DFT results

Compound & Functional & Remark & Electronic contribution to the reaction energy [eV] & Free energy change of the reaction at 200 °C, 1 bar of each gas [eV] & Free energy change of the reaction at 300 °C, 1 bar of each gas [eV] & Free energy change of the reaction at 400 °C, 1 bar of each gas [eV] \\
\hline
reaction 1/2 Ni2Si(s) + SiH2Cl2(g) → NiSi(s) + 1/2 SiCl4(g) + H2(g) & optB88-vdW//rev-vdW-DF2 & not checked against measurements & -0.22 & -0.40 & -0.42 & -0.45 \\
reaction MoO2I2(g) + 2 SiH4(g) → Mo(s) + 2 SiO(g) + 4 H2(g) + 2 I(g) & RPBE//rev-vdW-DF2 & this method missed its lab check, putting depositions too far uphill & 5.61 & 2.65 & 2.07 & 1.49 \\